- amorphous HfO₂ with 6.7 OH/nm², trimethylgallium adsorbed on a full inhibitor layer of (dimethylamino)trimethylsilane (bound by SiMe3(NMe2) + H* → SiC3H9* + C2H7N; 2.5 per nm²), 1.19 nm² cell: r2SCAN+rVV10 (remark: not checked against measurements; one patch of a glass that a learned potential made) adsorption energy of the intact molecule, negative when bound -0.80 eV
- TiN(111) with NH adsorbed at full coverage in the would-be N positions of the next layer, MoF6 adsorbed, 0.93 nm² cell: r2SCAN+rVV10 (remark: not checked against measurements; crowded by its periodic images; the adsorbed molecule is an ion) adsorption energy of the intact molecule, negative when bound -2.10 eV